Simulation summary

formula; case; theory; remark; O 1s binding energy shift without final-state effects, relative to the O average in the defect-free film [eV]; ΔE_B(O 1s, initial state) with respect to the same site in the defect-free cell [eV]
amorphous InGaZnO4 of low density (5.24 g/cm³); "O atom (bonded to 1 In, 2 Ga and 1 Zn; 3.37 Å from the defect) at an O vacancy holding one H (charge +1; as H on metal; the missing O was bonded to 2 In and 2 Zn; nearest metals Zn at 1.7 Å, In at 2.3 Å, Zn at 2.4 Å, In at 2.8 Å and Zn at 4.3 Å)"; DFT (r2SCAN); "not checked against measurements; a learned potential made the glass; includes a lasting rearrangement of the glass; without the cell's charged background, about 0.2 eV higher per unit of positive charge; with the core hole its sign may differ"; 0.08; 0.11